Calculated properties

r2SCAN meta-GGA run on monoclinic GaAl7N8 [Cm, #8], Si-on-Ga substitution, an ordered alloy finished: Bader charge of the Si atom (defect charge +1) = 3.16 e
r2SCAN meta-GGA run on cubic Dy2O3 [Ia-3, #206], Si at an interstitial site finished: Bader charge of the Si atom (defect charge +4) = 3.29 e, Bader charge of the Si atom (defect charge +2) = 1.83 e, Bader charge of the Si atom (defect charge 0) = 0.57 e